Calculated properties

* 180° DW on (010) in o-HfO₂ (Pca21), local Pbca wall (tetragonal reversed, polar layers in register), a/b strain 0%/-1.5%: r2SCAN+rVV10 (remark: not checked against measurements) calculated band-gap energy (of a single domain, on the supercell's k-mesh) 5.00 eV
* α-cristobalite SiO₂(101) with a single-silanol density of 4.9 nm⁻², band of the Si-O stretch of OH bonded to Hf and Si (mixed with the torsion of OH bonded to Si; 2 modes per cell) at the reacting site before the step Hf-O-H* + Ti(OMe)4 → Hf-O-Ti(OMe)3* + MeOH (earlier: HfCl4 binds at O-H and loses Cl as HCl, then H2O replaces the grafted group's Cl with OH, releasing HCl (three times)), in-plane cell area of 1.6 nm²: rev-vdW-DF2 mean internuclear distance r of the bonds taking part in the stretch 1.682 angstrom